Computed values

DFT-r2SCAN predicts that Sc2HfPd5 (Pbam, No. 55) has a reflectance (450 nm) of 41 %, a reflectance (550 nm) of 51 %, a reflectance (633 nm) of 48 % and a reflectance (650 nm) of 49 %.
DFT-r2SCAN gives La2Ni2Zn3Al (Cm, No. 8) a reflectance (450 nm) of 57 %, a reflectance (550 nm) of 56 %, a reflectance (633 nm) of 54 % and a reflectance (650 nm) of 54 %.
DFT-r2SCAN gives KAu5 (P6/mmm, No. 191) a reflectance (450 nm) of 50 %, a reflectance (550 nm) of 56 %, a reflectance (633 nm) of 49 % and a reflectance (650 nm) of 47 %.
DFT-r2SCAN gives Nb6C5O (C2/m, No. 12) a reflectance (450 nm) of 45 %, a reflectance (550 nm) of 59 %, a reflectance (633 nm) of 64 % and a reflectance (650 nm) of 64 %.
DFT-r2SCAN gives La2Ag3Al (Fmmm) a reflectance (450 nm) of 48 %, a reflectance (550 nm) of 60 %, a reflectance (633 nm) of 66 % and a reflectance (650 nm) of 67 %.
DFT-r2SCAN gives Ca3MgCu3 (Cmcm, No. 63) a reflectance (450 nm) of 62 %, a reflectance (550 nm) of 78 %, a reflectance (633 nm) of 78 % and a reflectance (650 nm) of 78 %.
DFT-r2SCAN predicts that Hf2Ni2Ir2ZnAl (P-4m2, No. 115) has a reflectance (450 nm) of 40 %, a reflectance (550 nm) of 39 %, a reflectance (633 nm) of 39 % and a reflectance (650 nm) of 41 %.
DFT-r2SCAN predicts that HfTiSbAs (P-6m2) has a reflectance (450 nm) of 47 %, a reflectance (550 nm) of 48 %, a reflectance (633 nm) of 47 % and a reflectance (650 nm) of 47 %.